Calculated properties

## α-cristobalite SiO2(101) with a single-silanol density of 4.9 nm⁻², band of the antisymmetric N-C stretch of CH2 bonded to C and N (mixed with the skeletal bend at CH2 bonded to two C; one mode per cell) at the reacting site after the step O-H* + SiMe3(NC4H8) → O-SiMe2(NC4H8)* + CH4, 1.6 nm² cell
rev-vdW-DF2 results
remark: the product may have lower forms
mean length of the stretching bonds: 1.486 Å